Computed values

Within optB88-vdW//r2SCAN+rVV10, MoO2Cl2 adsorbed on a full inhibitor layer of aniline (bound by aniline + OH* → C6H6N* + H2O; 4.6 per nm²), less one molecule per cell, on OH-terminated monoclinic HfO2(-111) (2.3 terminal and 2.3 bridging OH nm⁻²) (cell footprint 1.31 nm²) (remark: not checked against measurements) is found to have a molecular adsorption energy (negative if bound) of -1.28 eV.
Mo(CO)6 adsorbed on a full inhibitor layer of octylphosphonic acid (bound by OctPO3H2 → PC8H18O3* + ½ H2; 5.0 per nm²) on clean (100)-oriented TiN surface (cell footprint 1.78 nm²) was studied in r2SCAN+rVV10 (remark: not checked against measurements), where its molecular adsorption energy (negative if bound) equals -0.55 eV.
Tricarbonyl(2,3-dimethylbutadiene)ruthenium adsorbed on clean (100)-oriented TiC surface (cell footprint 1.21 nm²) was studied in rev-vdW-DF2//r2SCAN+rVV10 (remark: not checked against measurements), where its molecular adsorption energy (negative if bound) equals -1.79 eV.
Within ωB97M-V//r2SCAN+rVV10, dicarbonyl(cyclopentadienyl)(ethyl)ruthenium adsorbed on a full inhibitor layer of acetic acid (bound by AcOH + OH* → C2H3O2* + H2O; 3.4 per nm²), less one molecule per cell, on amorphous SiO2 surface with an OH density of 4.1 nm⁻² (cell footprint 1.45 nm²) (remark: not checked against measurements; one patch of a glass that a learned potential made; the slab has a lower form) is found to have a molecular adsorption energy (negative if bound) of -0.80 eV.